Computed values

## bare Ru(0001) surface, surface Ru atom (bonded to 9 Ru, and to Se of the adsorbate; level with the adsorbate-free surface's top heavy atom) beside reacted H2Se (split into Se (on Ru) and 2 × H (on Ru)), surface coverage 0.99 nm⁻²
PBEsol ΔSCF on r2SCAN+rVV10 geometries results
remark: its lab check passed, but had no case like this; other products may be lower
BE(Ru 3d5/2) relative to the Fermi edge with single-line experimental calibration: 279.73 eV
XPS chemical shift of Ru 3d5/2 from the substrate component: -0.27 eV

## bare (110) face of RuAl, surface Ru atom (bonded to 6 Al and 4 Ru, and to C and O of the adsorbate; 0.1 Å above the adsorbate-free surface's top heavy atom) beside intact adsorbed HCHO, surface coverage 1.00 nm⁻²
RPBE ΔSCF on r2SCAN+rVV10 geometries results
remark: its lab check passed, but had no case like this; its calibration, in a metal, may not carry over
BE(Ru 3d5/2) relative to the Fermi edge with single-line experimental calibration: 278.99 eV